We ran PET-OMAD-S (machine-learned potential) on the Nb-Pd-Au compound NbPd$_3$Au$_5$ (space group Imm2, #44) and found that its E$_{form}$ is -0.2 eV per atom.

When the Zr-V-Ir compound Zr$_2$V$_3$Ir (space group P6$_3$/mmc, #194) is calculated with PBEsol, the E$_{form}$ is -0.4 eV per atom.

We ran r2SCAN+D3(BJ) on a 2D sheet of Cu1 Ge1 O3 (space group C2/m, #12) (1L) (remark: not the ground state) and found that its E$_{form}$ is -1.3 eV per atom.

We ran PBEsol on Ba4 O12 Ru1 Ta2 Zr1 (space group R$\bar{3}$m, #166) and found that its E$_{form}$ is -2.9 eV per atom.

We ran PBEsol on Sr2Au (space group Pnnm) and found that its E$_{form}$ is -0.5 eV per atom.

When cubic Mg$_3$N$_2$ is calculated with MACE-MPA-0 (machine-learned potential), the E$_{form}$ is -0.8 eV per atom. Experiment gives Mg3N2 (Ia-3) a formation enthalpy of -461 kJ/mol (cubic).

When the La-Y-Ni-Cu compound LaYNiCu (space group Amm2, #38) is calculated with MACE-MPA-0 (machine-learned potential), the E$_{form}$ is -0.3 eV per atom.

We ran PBEsol on ordered CaMg$_{0.25}$Zn$_{0.75}$ (space group I4/mmm, #139) and found that its E$_{form}$ is -0.2 eV per atom.

We ran PBEsol on La3YBi4 (space group Cmmm) and found that its E$_{form}$ is -1.0 eV per atom.

We ran r2SCAN+SOC on the Ba-Sr-Pt-Al compound BaSrPt$_2$Al$_3$ (space group Cm, #8) and found that its E$_{form}$ is -0.8 eV per atom.

When the Rh-Co compound Rh$_7$Co$_2$ (space group P$\bar{3}$1m, #162) is calculated with HSE06 (remark: not the ground state; doubtful: it includes the strain energy of another functional's geometry), the E$_{form}$ is -0.1 eV per atom.

We ran PBEsol on the Ru-Rh-Pt compound Ru$_4$RhPt$_3$ (space group P4mm, #99) and found that its E$_{form}$ is 0.0 eV per atom.

We ran r²SCAN on As1 Ca1 Cd1 N1 Zn1 (space group P2$_1$/m, #11) and found that its E$_{form}$ is -0.5 eV per atom.

When thallium iron bromide (TlFeBr$_3$) (space group Pnma, #62) is calculated with SevenNet-0 (machine-learned potential), the E$_{form}$ is -0.7 eV per atom.

We ran PET-OMAD-S+D3(BJ) (machine-learned potential) on sodium barium arsenide (Na$_4$BaAs$_2$) (space group R$\bar{3}$m, #166) and found that its E$_{form}$ is -0.6 eV per atom.

When B1 C2 La1 Y1 (space group I4mm, #107) is calculated with HSE06 (remark: doubtful: it includes the strain energy of another functional's geometry), the E$_{form}$ is -0.4 eV per atom.

When C7 Hf1 Si6 (space group Imm2, #44) is calculated with PET-OMAD-S (machine-learned potential), the E$_{form}$ is -0.2 eV per atom.

We ran r²SCAN on Ru4TaNb3C6 (space group P1) and found that its E$_{form}$ is -0.2 eV per atom.

When ordered CuIn$_{0.25}$Ga$_{0.25}$Al$_{0.5}$S$_2$ (space group Amm2, #38) is calculated with PBEsol+D3(BJ) (remark: doubtful: it includes the strain energy of another functional's geometry), the E$_{form}$ is -0.7 eV per atom.

When a 2D sheet of ordered In$_2$SSe$_{1.5}$Te$_{0.5}$ (space group Pm, #6) (1L) is calculated with rVV10, the E$_{form}$ is -0.4 eV per atom.

When Sr3YPd4 (space group Cm) is calculated with r²SCAN, the E$_{form}$ is -0.7 eV per atom.

We ran LDA on ordered Sc$_3$Hf$_{0.5}$Zr$_{0.5}$ (space group Pmm2, #25) (remark: doubtful: it includes the strain energy of another functional's geometry) and found that its E$_{form}$ is 0.0 eV per atom.

We ran MS-PBEl on As1 Ba2 N1 Zn1 (space group P2$_1$/m, #11) and found that its E$_{form}$ is -0.8 eV per atom.

When As1 Ga2 In5 P6 (space group Cm, #8) is calculated with LDA (remark: doubtful: it includes the strain energy of another functional's geometry), the E$_{form}$ is -0.2 eV per atom.